Simulation summary

Task: estimate the PET-OMat-S (machine-learned potential) result for a neutral vacant titanium site (VTi) (8-fold site) in orthorhombic Ti$_{3}$Mo$_{2}$Si$_{3}$ in No. 38 (32-atom cell, μ$_{i}$ = μ$_{i}$(pure element)).
Answer: defect formation enthalpy ΔH$_{f}$ 2.37 eV

Q: What does HSE06 give for the trigonal KMnSbI$_{6}$ (11$\bar{2}$0) surface in No. 149 (3.8 Å thin film) (remark: doubtful: a label or description may not fit the structure that was computed)?
A: The ionisation energy is 6.76 eV.

Task: estimate the MS-PBEl result for the monoclinic Pd$_{2}$SeS$_{3}$ (100) surface in No. 4 (17.3 Å thin film) (remark: doubtful: it includes the strain energy of another functional's geometry).
Answer: surface energy per unit area 0.47 J/m²

Q: What does r²SCAN give for rhombohedral Zr$_{2}$Ti$_{2}$NbN$_{5}$ in No. 166?
A: The DOS near E$_{F}$ (about ±0.4 eV) is 0.399 states/eV per atom.

Task: estimate the r²SCAN result for the (110) surface of NbRh2Al in P4/mmm (8.1 Å film).
Answer: E$_{vac}$ − E$_{F}$ 4.58 eV

Task: estimate the CHGNet 0.3.0 (machine-learned potential) result for BaCoO3 in Cmcm (remark: without LO-TO splitting).
Answer: top zone-centre optical mode 545 1/cm

Q: What does PET-OMat-S (machine-learned potential) give for hexagonal Yb$_{5}$Si$_{3}$ in No. 193?
A: The lowest optical phonon frequency at Γ (imaginary shown as negative) is 20.62 1/cm.

Task: estimate the SevenNet-l3i5 (machine-learned potential) result for hydrogen at the fluorine position (HF) (2-fold site) in monoclinic SrYF$_{5}$ in No. 15 (site fraction 1/20).
Answer: energy of substitution 5.31 eV